Calculated properties

| compound | space group | system | functional | remark | ω$_{max}$(Γ) [cm^-1] |
|---|---|---|---|---|---|
| tetragonal ordered GaP$_{0.5}$As$_{0.5}$ | P$\bar{4}$m2, no. 115 | on the lattice of In2PAs | DFT (PBEsol) | without LO-TO splitting | 256 |